binary-encounter-Bethe (BEB) theory on G0W0 levels//ωB97X-D3(BJ) run on gaseous C5Me5H, name: pentamethylcyclopentadiene (remark: not checked against measurements) finished: E(σ_max) for electron-impact ionization = 71 eV
transition-state theory on ωB97M-V//r2SCAN+rVV10 run on otherwise clean GaAs(111)A-2×2, reaction AsH2C(CH3)3(g) + CH3* → AsHC(CH3)3* + CH4(g) (exchange with a surface group; the molecule's H atom bonds to the surface group's C atom, and the rest of the molecule stays on the surface) at a surface Ga atom, H bonded to a neighbouring As, A = 1.66 nm² per cell (remark: not checked against measurements) finished: log10 of the surface reaction rate constant in s⁻¹, starting from the adsorbed state, at 400 °C = 2.8, log10 of the surface reaction rate constant in s⁻¹, starting from the adsorbed state, at 550 °C = 4.5, log10 of the surface reaction rate constant in s⁻¹, starting from the adsorbed state, at 700 °C = 5.8
r2SCAN on HSE06 geometries run on ZnO (zinc monoxide), Ag–Al defect pair (Ag(Zn)–Al(Zn)), charge +1, spin 1/2, about C1 symmetry, nucleus: Zn with 4 O at 1.96 to 1.98 Å, 3.15 Å from the atom with the most spin finished: net spin within the atom's Voronoi cell = 0.013 electrons
HSE06+rVV10 on r2SCAN+rVV10 geometries run on isolated Zr atom on a suspended pristine 1T-SnS2 monolayer (remark: the same calculation in r2SCAN+rVV10 missed its lab check; may not be converged; a lower state that displaces an atom of the sheet isn't counted) finished: E_ads at the most favorable site, referenced to the isolated atom, positive for binding = 6.16 eV